DFT results

Formula	System	Method	Remark	Quadrupole coupling C_Q of ¹⁷O [MHz]	Field-gradient asymmetry η
InGaZnO4 (amorphous, quench rate = 3 K/ps)	O atom (bonded to 1 In, 1 Ga and 1 Zn; 2.88 Å from the defect) at an O vacancy (charge 0; the missing O was bonded to 1 In, 1 Ga and 2 Zn; nearest metals Zn at 1.7 Å, Ga at 1.8 Å, Zn at 2.3 Å, In at 2.4 Å and Zn at 2.9 Å)	DFT (r2SCAN)	such values missed their lab check; a learned potential made the glass; the sign means little, as η is near 1	4.52	0.91